[r2SCAN meta-GGA] CuZnO2 in P3m1, No. 156, Cl incorporated on the O sublattice (site 2 of 6), substituted fraction x = 1/18: electronic density of states near the Fermi level (within about 0.4 eV) = 0.605 states/eV per atom